Calculated properties

r2SCAN predicts that a RhSc$_5$Mg$_4$(101) slab (space group P4/mmm) (9.6 Å film) has a surface energy of 1.30 J m-2.

PBEsol+DMFT predicts that a CoLaSb$_2$(100) slab (space group P4/nmm) (6.5 Å film) has a max. long-lived d moment (PM state) of 0.835 μ_B, a maximum short-time (τ = 0) d-shell moment of 1.617 μ_B and a quasiparticle mass enhancement of 1.869.

SOGGA gives Lu$_6$AsS$_4$ (space group Cmcm) an electronic density of states near the Fermi level (within about 0.4 eV) of 0.515 states/eV per atom.

PBEsol predicts that Cd at the Pd position (next to 4 Cu, 5 Pd and 3 Y) in Cu$_5$Pd$_5$Y$_2$ (space group Pmmm) (1 in 10) has an electronic density of states near the Fermi level (within about 0.4 eV) of 0.383 states/eV per atom.

PBEsol+DMFT gives a Cu$_2$NiFe(110) slab (space group P4mm) (5.3 Å film) a max. long-lived d moment (PM state) of 2.742 μ_B and a maximum short-time (τ = 0) d-shell moment of 2.869 μ_B.

r2SCAN gives C at the Ge position (site 2 of 7) in Sn$_2$Si$_5$Ge$_7$ (space group P1) (1 in 14) an energy of substitution of 1.31 eV.

r2SCAN gives the (110) surface of Ge (space group P42/mnm) (9.2 Å film, hydrogen-capped) a surface energy referenced to the bulk and molecular H$_2$ of 0.313 J m-2.

r2SCAN gives a neutral Hf vacancy defect (site 2 of 5) in GaIn$_3$Hf$_{12}$ (space group P4/mmm) (32-atom cell, from the pure elements) a formation energy E$_f$ of 1.58 eV.